Within PBEsol on r²SCAN+rVV10 geometries, perovskite BaZrO$_{3}$ with 1 Sc substituting for Zr and 1 H interstitial per 8 formula units (lowest-energy configuration found, zero stress, space group Pm, pseudocubic axes with a ≤ b ≤ c) (remark: not checked against measurements) is found to have a mean Born dynamical charge of scandium in the a direction of 4.55 e, an average Born effective charge of Sc along the b axis of 3.95 e, an average Born effective charge of Sc along the c axis of 4.74 e, a mean Born dynamical charge of oxygen in the a direction of -2.89 e, an average Born effective charge of O along the b axis of -2.83 e and an average Born effective charge of O along the c axis of -2.89 e.